Computed values

crystal & space group & method & remark & highest-frequency Γ mode without LO–TO splitting [cm^-1] \\
\hline
copper indium ditelluride & Pmn21 & PET-OMat-S+D3(BJ) (machine-learned potential) & without LO-TO splitting & 191 \\
Ag2GeS2Se & Cmc21 & DFT (PBEsol) & without LO-TO splitting & 393 \\
CdRbSe2Tl & C2/m & DFT (PBEsol) & without LO-TO splitting & 170 \\
Ir2Ti3W & P4/mmm & PET-OMat-S (machine-learned potential) & without LO-TO splitting & 309 \\
Au2Y3Zn & P4/mmm & DFT (PBEsol) & without LO-TO splitting & 166 \\
AlCdSSb & R3m & DFT (PBEsol) & without LO-TO splitting & 403 \\
BiIMgSr & R-3m & rVV10 & without LO-TO splitting & 230 \\
Rh4Ni & I4/m & DFT (PBEsol) & without LO-TO splitting & 238 \\
GeIrLa & P213 & PET-MAD-S 1.6 (machine-learned potential) & without LO-TO splitting & 252 \\
TaAuAg & P4/nmm & DFT (PBEsol) & without LO-TO splitting & 192 \\
NbSbSi & P4/nmm & DFT (PBEsol) & without LO-TO splitting & 377 \\
In2N3Sc & P3m1 & PET-MAD-S 1.6 (machine-learned potential) & without LO-TO splitting & 611 \\
CoMg2Sn & P63/mmc & SevenNet-0 (machine-learned potential) & without LO-TO splitting & 287 \\
Au3CuGa2 & Pmmn & DFT (PBEsol) & without LO-TO splitting & 206 \\
GeRhRuTa & I-4m2 & DFT (PBEsol) & without LO-TO splitting & 224 \\
Pd3V2 & Cmcm & MEAM (force field) & without LO-TO splitting & 247 \\